First-principles data

orthorhombic PtMoTi3 [Cmcm], (110) facet, 8.5 Å thick film by PET-MAD-S 1.6 (machine-learned potential) → surface energy 2.48 J/m2